DFT results

| compound | system | theory | remark | base-10 logarithm of the equilibrium fractional coverage of the intact adsorbate at 250 °C, without reactions |
|---|---|---|---|---|
| methylated amorphous SiO2 (a model of SiOCH), with 2.8 Si-CH3 and 1.4 OH per nm² | RuO4 adsorbed on a full inhibitor layer of octylphosphonic acid (bound by OctPO3H2 + OH* → PC8H18O3* + H2O; 0.7 per nm²), 1.45 nm² cell, gas at 10 Pa | transition-state theory on optB88-vdW//r2SCAN+rVV10 | not checked against measurements; one patch of a glass that a learned potential made; the slab may have a lower form; with estimated vibrations | -7.6 |